Simulation summary

Task: estimate the DFT-r2SCAN result for a Ga atom (bonded to 4 O; to 5 O without the defect; 3.95 Å from the defect) at an O vacancy (charge 0; the missing O was bonded to 2 Ga and 1 Zn; nearest metals Ga at 1.3 Å, Zn at 1.8 Å, Ga at 2.4 Å, Ga at 2.9 Å and Zn at 3.5 Å) in amorphous Ga-Zn oxide (Ga:Zn = 5:1) (remark: such values missed their lab check; a learned potential made the glass).
Answer: ⁷¹Ga QCC (C_Q) 36.9 MHz and η (EFG) 0.51

Task: estimate the HSE06 on r2SCAN geometries result for a Ga atom (bonded to 5 O; 3.90 Å from the defect) at interstitial H (charge -1; as H on metal; nearest metals Ga at 1.6 Å, Zn at 1.8 Å, Zn at 3.0 Å, Ga at 3.4 Å and Ga at 3.4 Å) in gallium zinc oxide (amorphous, 2 Ga per 1 Zn) (remark: such values missed their lab check; a learned potential made the glass; usually not the lowest form at this charge).
Answer: ⁷¹Ga QCC (C_Q) 24.4 MHz

Q: What does DFT-r2SCAN give for a Ga atom (neighbours O at 1.84, 1.93, 1.96 and 1.98 Å; H at 1.71 Å; nearest metal Ga at 2.66 Å; 1.71 Å from the defect) at interstitial H (charge -1; as H on metal; nearest metals Ga at 1.7 Å, Ga at 1.8 Å, Ga at 2.7 Å, Ga at 3.2 Å and Ga at 3.2 Å) in indium gallium oxide (amorphous, 1 In per 5 Ga) (remark: such values missed their lab check; a learned potential made the glass; usually not the lowest form at this charge)?
A: The ⁷¹Ga QCC (C_Q) is -25.1 MHz and the η (EFG) is 0.89.

Task: estimate the HSE06 on r2SCAN geometries result for a Ga atom (bonded to 4 O; 3.53 Å from the defect) at interstitial H (charge +1; as a hydroxyl; nearest metals Ga at 2.3 Å, Ga at 2.4 Å, In at 2.8 Å, Ga at 3.0 Å and Ga at 3.0 Å) in indium gallium oxide (amorphous, 1 In per 2 Ga) (remark: such values missed their lab check; a learned potential made the glass; the sign means little, as η is near 1).
Answer: ⁷¹Ga QCC (C_Q) 29.1 MHz